| compound | space group | system | method | binding energy of one added Ga atom [eV] | volume that one added Ga atom takes up [Å³] | change of the cell's net moment with one Ga atom added [μB] |
|---|---|---|---|---|---|---|
| Pt₁₃B₂ | P1̄ | gallium in an interstitial position (Gaᵢ) | r2SCAN | -0.58 | 15.1 | 0.00 |